DFT results

gaseous PH(NEtMe)2⁺, doublet, cation of: bis(ethylmethylamino)phosphine by ωB97X-D3(BJ) → Hirshfeld charge on the P atom 0.39 e, Hirshfeld charge on the lone H on the central P 0.05 e, least positive Hirshfeld charge on one ethylmethylamido ligand 0.21 e, most positive Hirshfeld charge on one ethylmethylamido ligand 0.35 e, Hirshfeld spin population on the P atom 0.42, Hirshfeld spin population on the lone H on the central P 0.04